First-principles data

Crystal & Functional & Remark & E$_f$ (vs. Ti(s), CH$_4$(g), HCl(g), H$_2$(g)) [eV] \\
\hline
Ti(CH$_3$CH(CH$_2$)CH$_3$)Cl$_3$ on the Al termination of Al$_3$Ti(110) & optB88-vdW//rev-vdW-DF2 & the same calculation in rev-vdW-DF2 missed its lab check & -3.61 \\